First-principles data

According to r2SCAN+rVV10, a Pt(111)/Si(111) stack has a shortest interatomic distance across the interface of 2.30 Å and a potential step due to the interface dipole of 0.857 eV. At the r2SCAN+rVV10 level, I4/mmm SnF4(001) on Pm-3m CsPbBr3(110), fit 2 shows an ideal work of separation (W_sep) of 0.228 J m-2, a shortest interatomic distance across the interface of 2.85 Å and a potential step due to the interface dipole of 0.938 eV. At the r2SCAN+rVV10 with HSE06 band edges level, SiS2(010) grown on RbF(100) shows an E_v(film) - E_v(substrate) of 0.800 eV and an E_c(film) - E_c(substrate) of -3.07 eV. According to r2SCAN+rVV10, Ir(001) on In2O3(0001) (corundum structure) has a vertical distance across the interface of 1.96 Å. At the r2SCAN+rVV10 with HSE06 band edges level, SrZnF4(001) grown on Ge(100) shows an E_v(film) - E_v(substrate) of -6.29 eV and an E_c(film) - E_c(substrate) of 0.697 eV. At the r2SCAN+rVV10 level, an AgCl(100)/CaZrO3(010) stack shows an ideal work of separation (W_sep) of 1.27 J m-2, a shortest interatomic distance across the interface of 2.31 Å and a potential step due to the interface dipole of 0.575 eV. According to r2SCAN+rVV10 with HSE06 band edges, TiAl(101) on BeAl2O4(100) (olivine structure) has an n-type Schottky barrier height of 4.54 eV. At the r2SCAN+rVV10 with HSE06 band edges level, Xe(110) grown on AlSb(110) shows an E_v(film) - E_v(substrate) of -3.38 eV and an E_c(film) - E_c(substrate) of 2.04 eV. At the r2SCAN+rVV10 with HSE06 band edges level, cubic CdS(110) grown on ZrOS(110) shows an E_v(film) - E_v(substrate) of 0.513 eV and an E_c(film) - E_c(substrate) of -0.859 eV. At the r2SCAN+rVV10 with HSE06 band edges level, RbHoS2(0001) grown on MgO(100) (remark: 4f levels left out) shows an E_v(film) - E_v(substrate) of 3.94 eV and an E_c(film) - E_c(substrate) of 0.405 eV. According to r2SCAN+rVV10 with HSE06 band edges, F-43m GaAs(110) on Pnma LaGaO3(100) has an E_v(film) - E_v(substrate) of 3.96 eV and an E_c(film) - E_c(substrate) of -0.239 eV. According to r2SCAN+rVV10 with HSE06 band edges, SnSe2(0001) grown on CrCl3(0001) has an E_v(film) - E_v(substrate) of 1.83 eV and an E_c(film) - E_c(substrate) of -0.812 eV. According to DFT-r2SCAN, Si1 Ti3 (space group I-4, No. 82) has a maximum local moment m_max of 0.40 μB, a saturation magnetisation μ_0M_s of 0.00 T, an abs((N_↑ − N_↓)/(N_↑ + N_↓)) at E_F of 0.00 % and an E(lowest non-FM order) − E(FM) of -6 meV per magnetic atom. According to r2SCAN with HSE06 band edges, Pt3Ni on an a-HfO2 substrate (remark: a learned potential made the glass; doubtful) has a p-type Schottky barrier height of 2.90 eV. According to r2SCAN+rVV10 with HSE06 band edges, Pnma TiSi(001) on F-43m BN(110) (remark: this method failed a lab check: a barrier's change between two metals on one substrate) has an n-type Schottky barrier height of 2.97 eV and a p-type Schottky barrier height of 2.82 eV. According to DFT-r2SCAN, Be3 O4 Zn1 (space group I-42m, No. 121) has a magnetic moment of 0.00 Bohr magnetons per atom.